[DFT-PBEsol] Zr6CoAlGa (P-6): calculated density = 6.710 g/cc, ⟨dNN⟩ = 2.735 Å, lattice parameter along the a axis = 7.807 Å, c lattice constant = 3.296 Å, avg. distance from Al to its 11 NNs = 3.001 Å, avg. distance from Ga to its 11 NNs = 2.980 Å
[DFT-PBEsol] Al3B5N8 (Cm), O substituting for N (site 4 of 6), 1 in 16: ΔE_sub = -0.65 eV
[DFT-PBEsol] rhombohedral ordered AlAs0.5Sb0.5 (R3m, #160), neutral H interstitial, 28 atoms per supercell, pure elements as reference: defect formation enthalpy ΔHf = 0.94 eV
[DFT-PBE] (101)-oriented tetragonal hafnium tungsten oxide HfWO4 surface (P4/mmm, #123), 11.4 Å thick layer (remark: doubtful: it includes the strain energy of another functional's geometry): surface energy = 0.83 J m⁻²
[DFT (r2SCAN)] Ge2Si3 (R3m), neutral Si-on-Ge antisite (next to 4 Ge), 40-atom cell: theoretical largest Eg near the Fermi energy = 0.671 eV, theoretical electronic gap between occupied and empty levels = 0.671 eV
[HSE06@PBE] Zn3PbSi2Cl18, two-dimensional (2D) nanosheet: electron affinity = 5.93 eV
[DFT (r2SCAN)] marcasite-type OsP2: theoretical lowest direct bandgap = 1.199 eV
[DFT-PBE] tin hydride Sn2H, two-dimensional (2D) nanosheet, outermost H replaced by F: ⟨dNN⟩ = 2.261 Å, distance between the outermost atomic planes = 10.04 Å, nearest-neighbour distance from a substitution site to the rest of the slab = 1.957 Å